- HfSi2O6 (space group C2/c): r²SCAN magnetization M 0.00 μB per atom
- Mo₃Ta₂ (space group I4/mmm): r²SCAN magnetization M 0.00 μB per atom
- Ca₂CdO₁₂Ti₄Zn (space group Pmmn): r²SCANh magnetization M 0.00 μB per atom
- Hf₆OSn₂ (space group Fm-3m): r²SCAN magnetization M 0.00 μB per atom
- Cs7Cu7O12(O2)2 (space group Cmcm): r²SCAN+U magnetization M 0.00 μB per atom
- Li6SnGe (space group P4/mmm): r²SCAN magnetization M 0.00 μB per atom
- AlLaO₆SiSr (space group F-43m): r²SCAN magnetization M 0.00 μB per atom
- BaGe₂O₅ (space group Cmce): r²SCAN magnetization M 0.00 μB per atom
- cubic perovskite AlLaO₃: HSE06 magnetization M 0.00 μB per atom
- BaIr₂ (space group Fd-3m): r²SCAN magnetization M 0.18 μB per atom
- ZnInGaO4 (space group Imma): HSE06 magnetization M 0.00 μB per atom
- KNiO₂ (space group C2/m): r²SCAN+U (remark: the magnetic order is undecided) magnetization M 0.25 μB per atom
- Pt2B (space group Pnnm): r²SCAN magnetization M 0.00 μB per atom
- MoSSe₃W (space group P3m1): rev-vdW-DF2 magnetization M 0.00 μB per atom
- Li5AgIn4Al2Te12 (space group I-4): r²SCAN magnetization M 0.00 μB per atom
- tetragonal scheelite BiO₄V (space group I4₁/a): r²SCAN+D4 magnetization M 0.00 μB per atom